DFT results

formula & system & theory & remark & d(Al–C) at the transition state for the bond being cleaved [angstrom] & magnitude of the TS imaginary frequency with the slab atoms held fixed [1/cm] & net charge on the adsorbate at the saddle point (Bader partitioning) [e] & zero-point energy contribution to the forward activation barrier [eV] \\
\hline
reaction Al(CH3CH(CH2)CH3)2(hfac)* → Al(CH3CH(CH2)CH3)(hfac)* + CH3CH(CH2)CH3* on Al-terminated θ-CuAl2(001) & hfac: hexafluoroacetylacetonate & rev-vdW-DF2 & further bonds break past the saddle & 2.71 & 99 & -1.75 & -0.01 \\
reaction Al(iPr-amd)(CH3)2* → Al(iPr-amd)(CH3)* + CH3* on Al/Ni-terminated NiAl(110) & iPr-amd: N,N'-diisopropylacetamidinate & rev-vdW-DF2 & - & 2.59 & 102 & -0.31 & 0.04 \\